Q: What does transition-state theory on ωB97M-V//r²SCAN+rVV10 give for the reaction N-H* + HfCp(NMe2)3 → N-Hf(C5H5)(NMe2)2* + HNMe2 (HfCp(NMe2)3 = (cyclopentadienyl)tris(dimethylamido)hafnium) at a full inhibitor layer of acetic acid (bound by AcOH + NH2* → C2H3O2* + NH3; 4.3 per nm²), less one molecule per cell, on non-crystalline Si<sub>3</sub>N<sub>4</sub> with 4.3 surface NH<sub>2</sub> and 4.3 surface NH per square nanometer (1.16 nm² cell, gas at 10 Pa) (remark: not checked against measurements; its edge-sharing tetrahedra may be unusually reactive; one patch of a glass that a learned potential made; the slab has a lower form; with estimated vibrations)?
A: The log10 of the net rate per site in s⁻¹ at 150 °C, ignoring competing reactions is -9.4, the log10 of the net rate per site in s⁻¹ at 250 °C, ignoring competing reactions is -8.6 and the log10 of the net rate per site in s⁻¹ at 350 °C, ignoring competing reactions is -8.0.

Q: What does transition-state theory on r²SCAN+rVV10 give for the reaction [C4H7O]* + Ru(chd)(CO)3 → [C4H7O]Ru(chd)(CO)2* + CO (Ru(chd)(CO)3 = tricarbonyl(1,3-cyclohexadiene)ruthenium) at a full inhibitor layer of butanal (bound by butanal → C4H7O* + ½ H2; 3.8 per nm²) on bare ruthenium(0001) (1.57 nm² cell, gas at 10 Pa) (remark: not checked against measurements; an unconfirmed saddle; with estimated vibrations)?
A: The log10 of the net rate per site in s⁻¹ at 150 °C, ignoring competing reactions is -26.0, the log10 of the net rate per site in s⁻¹ at 250 °C, ignoring competing reactions is -21.8 and the log10 of the net rate per site in s⁻¹ at 350 °C, ignoring competing reactions is -18.9.

Q: What does transition-state theory on HSE06-D3(BJ)//r²SCAN+rVV10 give for the reaction benzaldehyde → benzaldehyde* (bound by its C and its O) on amorphous Al<sub>2</sub>O<sub>3</sub> with 7.2 OH/nm² (1.11 nm² cell, gas at 10 Pa) (remark: r2SCAN+rVV10 missed its lab check on sticking probabilities; one patch of a glass that a learned potential made; the product can fall back, so it assumes a further step that takes 1 s; the product is barely a minimum; the slab has a lower form; with estimated vibrations)?
A: The log10 of the net rate per site in s⁻¹ at 150 °C, ignoring competing reactions is -12.7, the log10 of the net rate per site in s⁻¹ at 250 °C, ignoring competing reactions is -13.2, the log10 of the net rate per site in s⁻¹ at 350 °C, ignoring competing reactions is -13.5 and the log10 of the net rate per site in s⁻¹ at 450 °C, ignoring competing reactions is -13.8.

Task: estimate the transition-state theory on rev-vdW-DF2//r²SCAN+rVV10 result for the reaction HfCp2Cl2 → Hf(C5H5)2Cl* + Cl* (HfCp2Cl2 = dichlorobis(cyclopentadienyl)hafnium) on bare W(110) (1.13 nm² cell, gas at 10 Pa) (remark: this method missed its lab check on sticking probabilities; an upper limit; no saddle was found; the adsorbed molecule has a nearly broken bond).
Answer: log10 of the net rate per site in s⁻¹ at 150 °C, ignoring competing reactions 4.1, log10 of the net rate per site in s⁻¹ at 250 °C, ignoring competing reactions 4.1, log10 of the net rate per site in s⁻¹ at 350 °C, ignoring competing reactions 4.0 and log10 of the net rate per site in s⁻¹ at 450 °C, ignoring competing reactions 2.1

Task: estimate the transition-state theory on rev-vdW-DF2//r²SCAN+rVV10 result for the reaction O-H* + Ru(tmm)(CO)3 → O-Ru(CO)3(tmm·H)* (Ru(tmm)(CO)3 = tricarbonyl(trimethylenemethane)ruthenium) at a full inhibitor layer of pivalic acid (bound by tBuCOOH + OH* → C5H9O2* + H2O; 0.7 per nm²) on methylated amorphous SiO2 (a model of SiOCH), with 2.8 Si-CH3 and 1.4 OH per nm² (1.45 nm² cell, gas at 10 Pa) (remark: not checked against measurements; one patch of a glass that a learned potential made; the product can fall back, so it assumes a further step that takes 1 s; the slab may have a lower form; with estimated vibrations).
Answer: log10 of the net rate per site in s⁻¹ at 150 °C, ignoring competing reactions -14.9, log10 of the net rate per site in s⁻¹ at 250 °C, ignoring competing reactions -14.8 and log10 of the net rate per site in s⁻¹ at 350 °C, ignoring competing reactions -14.6